Computed values

When NbW3Si8 (space group P4/mmm) is calculated with r²SCAN+SOC, the average DOS within approximately ±0.4 eV of the Fermi level is 0.187 states/eV per atom.
When GdTi15C16 (space group Im-3m) is calculated with r2SCAN, the average DOS within approximately ±0.4 eV of the Fermi level is 0.157 states/eV per atom, the spin polarisation in the vicinity of the Fermi level is 0.92 % and the largest single-site spin moment (m_max) is 6.841 μB.
We ran revTPSS on A15 Nb3Au and found that its average DOS within approximately ±0.4 eV of the Fermi level is 1.174 states/eV per atom.
When a neutral Sn vacancy (site 1 of 3) in Rh6BSn4 (space group P63/mmc) (44-atom cell) is calculated with HSE06, the average DOS within approximately ±0.4 eV of the Fermi level is 0.277 states/eV per atom.
We ran HSE06 on a Sn atom occupying a Bi lattice site in YZrBi (space group I4/mmm) (1 of 10 replaced) and found that its average DOS within approximately ±0.4 eV of the Fermi level is 0.826 states/eV per atom.
When CaCu2P2 (space group I4/mmm) is calculated with LDA, the average DOS within approximately ±0.4 eV of the Fermi level is 0.301 states/eV per atom.
We ran LDA on a neutral Al vacancy (site 3 of 6) in PtNiCu2Al6 (space group P3m1) (30-atom cell) and found that its average DOS within approximately ±0.4 eV of the Fermi level is 0.237 states/eV per atom.
When Zr substituting for Nb in NbMo2CrC2 (space group P3m1) (1 in 4) is calculated with TASK (remark: doubtful: the average over energy may be far from the value at the Fermi level itself, and can even change the other way), the average DOS within approximately ±0.4 eV of the Fermi level is 0.528 states/eV per atom.
We ran r²SCAN+rVV10 on an Al atom occupying a Co lattice site in ScCo2ZnGe2 (space group P-3m1) (1 of 12 replaced) and found that its average DOS within approximately ±0.4 eV of the Fermi level is 0.625 states/eV per atom.
When a neutral Rh-on-In antisite defect in Ir3RhIn4 (space group I4/mmm) (32-atom simulation cell) is calculated with HSE06, the average DOS within approximately ±0.4 eV of the Fermi level is 0.371 states/eV per atom.
We ran HSE06 on Si substituting for Ge in alpha-ThSi2-type LaGe2 (space group I41/amd) (1 in 20) and found that its average DOS within approximately ±0.4 eV of the Fermi level is 0.353 states/eV per atom.
We ran PBEsol on HfNb2TiO8 (space group Pm) and found that its average DOS within approximately ±0.4 eV of the Fermi level is 0.235 states/eV per atom.
We ran HISS on Bi substituting for Sc in Sc2AsSe (space group P63/mmc) (25% Bi) and found that its average DOS within approximately ±0.4 eV of the Fermi level is 0.289 states/eV per atom.
We ran r2SCAN on a neutral Mg-on-Cu antisite defect (site 2 of 2) in MgCu6Al (space group P-6m2) (24-atom simulation cell) and found that its average DOS within approximately ±0.4 eV of the Fermi level is 0.294 states/eV per atom.
We ran rMS-RPBEl on NbSnS2Se2 (space group C2/m) and found that its average DOS within approximately ±0.4 eV of the Fermi level is 0.307 states/eV per atom.
We ran PBEsol on the neutral Al vacancy in Ca6Al2O (space group C2/m) (36-atom simulation cell) and found that its average DOS within approximately ±0.4 eV of the Fermi level is 0.686 states/eV per atom.
We ran HSE06 on Zn substituting for Pt in RuPtNiAl3 (space group P4mm) (1 in 4) and found that its average DOS within approximately ±0.4 eV of the Fermi level is 0.233 states/eV per atom.
We ran r²SCAN+SOC on the neutral Mg vacancy in Mg2La3Al7 (space group R-3m) (48-atom simulation cell) and found that its average DOS within approximately ±0.4 eV of the Fermi level is 0.398 states/eV per atom.
When NbW4S8Se2 (space group Cm) is calculated with rVV10, the average DOS within approximately ±0.4 eV of the Fermi level is 0.273 states/eV per atom, the isotropic shear modulus μ (Hill approximation) is 35.61 GPa, the modulus of elasticity (Hill average) is 88.41 GPa and the ν_VRH is 0.241.
We ran r2SCAN on ScNi4Au (space group F-43m) and found that its average DOS within approximately ±0.4 eV of the Fermi level is 0.985 states/eV per atom, its isotropic shear modulus μ (Hill approximation) is 87.83 GPa, its modulus of elasticity (Hill average) is 227.1 GPa, its C11 is 288.3 GPa, its C12 is 129.7 GPa and its C44 is 94.05 GPa.
When UAuCu4 (space group F-43m) is calculated with PBEsol (remark: not the ground state), the average DOS within approximately ±0.4 eV of the Fermi level is 1.435 states/eV per atom, the spin polarisation in the vicinity of the Fermi level is 70.08 % and the largest single-site spin moment (m_max) is 1.316 μB.
When Hf7TiC2N2 (space group Pmm2) is calculated with HSE06, the average DOS within approximately ±0.4 eV of the Fermi level is 0.360 states/eV per atom.
When an Al atom occupying a Ga lattice site in LaY3Ga4 (space group P4/mmm) (1 of 16 replaced) is calculated with HSE06, the average DOS within approximately ±0.4 eV of the Fermi level is 0.371 states/eV per atom.
We ran HISS on Ag5Al6 (space group C2/m) and found that its average DOS within approximately ±0.4 eV of the Fermi level is 0.253 states/eV per atom.